Computed values

When the reaction SiH3CH3* → CH3* + SiH3* on Ru/Si-terminated CsCl-type RuSi(110) precovered with 3.1 PF3 per nm² (slab cell with a surface area of 0.97 nm²) is calculated with rev-vdW-DF2 (remark: this method missed its lab check on clean surfaces' barriers; the surface itself rearranges), the reverse activation barrier from the separately adsorbed products is 0.68 eV, the energy of the transition state relative to the gas-phase reactant is -0.10 eV and the energy of the transition state less that on the clean surface, both relative to the gas is 0.16 eV.
When the formation of CH3* and H* from CH4* on the Al/Co-terminated CoAl(110) slab with Al(CH3) preadsorbed at a surface density of 6.6 nm⁻² (slab cell with a surface area of 0.91 nm²) is calculated with rev-vdW-DF2 (remark: this method missed its lab check on clean surfaces' barriers; the layer rearranges into a higher form than its reference, and a lower one may exist; the barrier may be too high, as the path starts above the reactants' lowest state), the reverse activation barrier from the separately adsorbed products is 0.56 eV.
We ran optB88-vdW//rev-vdW-DF2 on SiH2I2* dissociation into SiHI2* and H* on the Si-terminated (112) surface of tetragonal WSi2 with 5.6 preadsorbed I atoms per nm² (slab cell with a surface area of 1.24 nm²) (remark: the same calculation in rev-vdW-DF2 missed its lab check on clean surfaces' barriers; the surface itself rearranges; the layer rearranges into a higher form than its reference, and a lower one may exist; the layer has a lower arrangement that the search missed; the barrier may be too high, as the path starts above the reactants' lowest state; may include a further rebuilding of the surface; a lower path, on which other bonds change too, may exist) and found that its reverse activation barrier from the separately adsorbed products is 2.00 eV.
We ran rev-vdW-DF2 on the reaction Si3H8* → SiH3SiH2SiH2* + H* on Co/Si-terminated CoSi(100) precovered with 4.3 PF3 per nm² (1.17 nm² cell) (remark: this method missed its lab check on clean surfaces' barriers; an adsorbed state may be short-lived) and found that its reverse activation barrier from the separately adsorbed products is 0.11 eV.
We ran optB88-vdW//rev-vdW-DF2 on the reaction H2* → 2 H* on Al/Sc-terminated Al3Sc(111) precovered with 16.4 Al per nm² (slab cell with a surface area of 1.16 nm²) (remark: the same calculation in rev-vdW-DF2 missed its lab check on clean surfaces' barriers; the surface itself rearranges) and found that its reverse activation barrier from the separately adsorbed products is 1.72 eV.
When the reaction Si3H8* → SiH3SiH2* + SiH3* on Si-terminated tetragonal MoSi2(112) precovered with 5.6 I per nm² (1.24 nm² cell) is calculated with r2SCAN+rVV10//rev-vdW-DF2 (remark: the same calculation in rev-vdW-DF2 missed its lab check on clean surfaces' barriers; the surface itself rearranges; the layer rearranges into a higher form than its reference, and a lower one may exist; the barrier may be far too high, as the path may not begin at the reactant's lowest pose; the search may have missed a lower arrangement of the layer; only an estimate, as no saddle converged), the reverse activation barrier from the separately adsorbed products is 2.84 eV.
When SiH2I2* → SiH2I* + I* on δ-Ni2Si(100) (b < a < c), Ni-terminated, 5.7 Cl nm⁻² precoverage (slab cell with a surface area of 1.05 nm²) is calculated with rev-vdW-DF2 (remark: this method missed its lab check on clean surfaces' barriers), the reverse activation barrier from the separately adsorbed products is 1.54 eV, the energy of the transition state relative to the gas-phase reactant is -1.16 eV and the energy of the transition state less that on the clean surface, both relative to the gas is 1.18 eV.
We ran r2SCAN+rVV10//rev-vdW-DF2 on the surface reaction HCOOH(ad) → COOH(ad) + H(ad) on ethylbenzene-modified Ru(10-15) (1.8 molecules nm⁻²) (1.69 nm² cell, PhEt: ethylbenzene) (remark: the same calculation in rev-vdW-DF2 missed its lab check on clean surfaces' barriers; the saddle is mainly another motion than the bond's breaking) and found that its reverse activation barrier from the separately adsorbed products is 0.87 eV.
When the SiHCl3* → SiHCl2* + Cl* elementary reaction on Si-terminated CoSi2 ((111) facet) with an Cl precoverage of 9.0 per nm² (slab cell with a surface area of 1.12 nm²) is calculated with rev-vdW-DF2 (remark: this method missed its lab check on clean surfaces' barriers; the surface itself rearranges; the layer rearranges into a higher form than its reference, and a lower one may exist; the barrier may be too high, as the path starts above the reactants' lowest state; the saddle has no imaginary mode on a rigid slab; may include a further rebuilding of the surface; the saddle is mainly another motion than the bond's breaking), the reverse activation barrier from the separately adsorbed products is 1.86 eV.
When the dissociation of adsorbed AlH(CH3)2 into adsorbed Al(CH3)2 and H on Al/Ir-terminated IrAl(110) with 7.8 preadsorbed Cl atoms per nm² (slab cell with a surface area of 1.02 nm²) is calculated with rev-vdW-DF2 (remark: this method missed its lab check on clean surfaces' barriers; the saddle has no imaginary mode on a rigid slab; the layer rearranges into a higher form than its reference, and a lower one may exist; the saddle is mainly another motion than the bond's breaking), the reverse activation barrier from the separately adsorbed products is 0.60 eV.
When the reaction SiH3CH3* → SiH2CH3* + H* on Si-terminated IrSi(011) (axes b < a < c) precovered with 8.9 CH3 per nm² (1.57 nm² cell) is calculated with r2SCAN+rVV10//rev-vdW-DF2 (remark: the same calculation in rev-vdW-DF2 missed its lab check on clean surfaces' barriers; the layer has a lower arrangement that the search missed; counts from the reactant's rearranged layer; the top may be too high, as its layer is in a higher form than the reactant's), the reverse activation barrier from the separately adsorbed products is 3.29 eV and the energy of the transition state relative to the gas-phase reactant is 1.72 eV.
When the formation of SiH2Cl* and Cl* from SiH2Cl2* on the Ni/Si-terminated NiSi(111) slab with CO preadsorbed at a surface density of 8.6 nm⁻² (slab cell with a surface area of 1.16 nm²) is calculated with r2SCAN+rVV10//rev-vdW-DF2 (remark: the same calculation in rev-vdW-DF2 missed its lab check on clean surfaces' barriers; the surface itself rearranges; the layer rearranges into a higher form than its reference, and a lower one may exist; the barrier may be too high, as the path starts above the reactants' lowest state), the reverse activation barrier from the separately adsorbed products is 3.20 eV.
When SiH2I2* → SiHI2* + H* on Si-terminated PtSi(011) (b < a < c) with 5.1 F nm⁻² preadsorbed (slab cell with a surface area of 1.58 nm²) is calculated with r2SCAN+rVV10//rev-vdW-DF2 (remark: the same calculation in rev-vdW-DF2 missed its lab check on clean surfaces' barriers), the reverse activation barrier from the separately adsorbed products is 0.56 eV.
When SiHCl3* → SiHCl2* + Cl* on Si-terminated C54-TiSi2(111) with 5.9 I/nm² preadsorbed (slab cell with a surface area of 1.36 nm²) is calculated with optB88-vdW//rev-vdW-DF2 (remark: the same calculation in rev-vdW-DF2 missed its lab check on clean surfaces' barriers; the surface itself rearranges; an adsorbed state may be short-lived; the layer has a lower arrangement that the search missed; only an estimate, as no saddle converged), the reverse activation barrier from the separately adsorbed products is 1.54 eV.
We ran r2SCAN+rVV10//rev-vdW-DF2 on N2O* → NO* + N* on Mo(110) already carrying 2.9 × 10¹⁴ (CH3)3CN/cm² (slab cell with a surface area of 1.75 nm²) (remark: the same calculation in rev-vdW-DF2 missed its lab check on clean surfaces' barriers) and found that its reverse activation barrier from the separately adsorbed products is 2.86 eV and its energy of the transition state relative to the gas-phase reactant is -2.57 eV.
We ran r2SCAN+rVV10//rev-vdW-DF2 on the reaction Si3H8* → SiH3SiHSiH3* + H* on Si-terminated Mo3Si(110) precovered with 8.9 Cl per nm² (1.35 nm² cell) (remark: the same calculation in rev-vdW-DF2 missed its lab check on clean surfaces' barriers; the layer rearranges into a higher form than its reference, and a lower one may exist; the saddle has no imaginary mode on a rigid slab; the barrier may be too low, as DFT didn't follow the whole path; the saddle is mainly another motion than the bond's breaking) and found that its reverse activation barrier from the separately adsorbed products is 2.09 eV.
We ran r2SCAN+rVV10//rev-vdW-DF2 on *AlH(CH3)2 decomposition to *AlH(CH3) + *CH3 over the Al-terminated (100) facet of RuAl already covered by 22.3 Ru adatoms per nm² (slab cell with a surface area of 1.07 nm²) (remark: the same calculation in rev-vdW-DF2 missed its lab check on clean surfaces' barriers; a bond is so stretched that an adsorbate may be little more than its pieces; the program warned about an electronic state; the surface itself rearranges; the layer rearranges into a lower form than its reference; the layer has a lower arrangement that the search missed; the layer is metastable; further bonds break past the saddle) and found that its reverse activation barrier from the separately adsorbed products is 0.53 eV.
We ran RPBE//rev-vdW-DF2 on hydrogen transfer to the surface (SiH2I2* → SiHI2* + H*) on Si-terminated TaSi2(10-12) with an initial Si adatom density of 11.8 nm⁻² (slab cell with a surface area of 1.53 nm²) and found that its reverse activation barrier from the separately adsorbed products is 1.67 eV and its energy of the transition state relative to the gas-phase reactant is 0.68 eV.
When the reaction Rh(Me-amd)(CO)* → Rh(Me-amd)* + CO* on Si-terminated MnP-type RhSi(011) (axes b < a < c) precovered with 15.2 Si per nm² (1.58 nm² cell, Me-amd: N,N'-dimethylacetamidinate) is calculated with rev-vdW-DF2 (remark: this method missed its lab check on clean surfaces' barriers; the surface itself rearranges; the barrier may be far too high, as the path may not begin at the reactant's lowest pose), the reverse activation barrier from the separately adsorbed products is 0.29 eV.
When the formation of NO* and N* from N2O* on the Ir(111) slab with Cp preadsorbed at a surface density of 1.9 nm⁻² (slab cell with a surface area of 1.61 nm²) is calculated with r2SCAN+rVV10//rev-vdW-DF2 (remark: the same calculation in rev-vdW-DF2 missed its lab check on clean surfaces' barriers; the layer has a lower arrangement that the search missed; the barrier may be too high, as the path starts above the reactants' lowest state; counts from the reactant's rearranged layer; the top may be too high, as its layer is in a higher form than the reactant's), the reverse activation barrier from the separately adsorbed products is 1.92 eV and the energy of the transition state relative to the gas-phase reactant is -0.23 eV.
When dissociation of adsorbed HF into F* and H* on Rh(111) at a F precoverage of 11.9 nm⁻² (slab cell with a surface area of 1.01 nm²) is calculated with optB88-vdW//rev-vdW-DF2 (remark: the same calculation in rev-vdW-DF2 missed its lab check on clean surfaces' barriers; the barrier may be too high, as the path starts above the reactants' lowest state; a lower path, on which other bonds change too, may exist; only an estimate, as no saddle converged), the reverse activation barrier from the separately adsorbed products is 0.23 eV and the energy of the transition state relative to the gas-phase reactant is 1.95 eV.
When hydrogen transfer to the surface (CHC* → C2* + H*) on Si-terminated NbSi2(10-12) with an initial Si adatom density of 11.7 nm⁻² (slab cell with a surface area of 1.53 nm²) is calculated with RPBE//rev-vdW-DF2 (remark: the surface itself rearranges; the layer rearranges into a lower form than its reference; the layer has a lower arrangement that the search missed; the barrier may be too high, as the path starts above the reactants' lowest state; a lower path, on which other bonds change too, may exist), the reverse activation barrier from the separately adsorbed products is 1.56 eV.
When *AlH(CH3)2 decomposition to *AlH(CH3) + *CH3 over the Al-terminated (110) facet of Al3Ti already covered by 15.0 F adatoms per nm² (slab cell with a surface area of 1.4 nm²) is calculated with r2SCAN+rVV10//rev-vdW-DF2 (remark: the same calculation in rev-vdW-DF2 missed its lab check on clean surfaces' barriers; the surface itself rearranges; the layer rearranges into a lower form than its reference; the layer has a lower arrangement that the search missed; the barrier may be too high, as the path starts above the reactants' lowest state; the saddle has no imaginary mode on a rigid slab; the layer rearranges into a higher form than its reference, and a lower one may exist; may include a further rebuilding of the surface; the saddle is mainly another motion than the bond's breaking), the reverse activation barrier from the separately adsorbed products is 2.94 eV.
We ran optB88-vdW//rev-vdW-DF2 on the decomposition of SiH2I2* to SiHI2* + H* over silicon-terminated NiSi2(111) with preadsorbed chlorine (8.7 atoms/nm²) (slab cell with a surface area of 1.15 nm²) (remark: the same calculation in rev-vdW-DF2 missed its lab check on clean surfaces' barriers; the surface itself rearranges; an adsorbed state may be short-lived; the layer rearranges into a higher form than its reference, and a lower one may exist) and found that its reverse activation barrier from the separately adsorbed products is 1.16 eV.